Calculated properties

Bi2InTe3SeCl (Cm, monoclinic) by rev-vdW-DF2 (remark: doubtful: it includes the strain energy of another functional's geometry) → alloy formation enthalpy from the C2/m parent compounds Bi2InSe4Cl and Bi2InTe4Cl 0.699 meV atom⁻¹